Simulation summary

orthorhombic BaCd2O3 (Immm, #71) | AM05 (remark: without LO-TO splitting) | highest optical phonon frequency at Γ 402 cm⁻¹